Computed values

Calculations on Zr3Co3Zn2Hg [Amm2] (Pm order with 50% unlike pairs) with HSE06 hybrid DFT yield a density of states within about 0.4 eV of the Fermi level of 0.425 states/eV per atom, a spin polarisation near the Fermi level of 17.67 % and a largest spin moment on one atom of 1.870 μB. Calculations on IrTiHf2O8 [C2/m, monoclinic] (under biaxial strain of -4.5% in the (001) plane, other dimensions fixed) with DFT (PBEsol) yield a net magnetic moment of 0.07 μB/atom.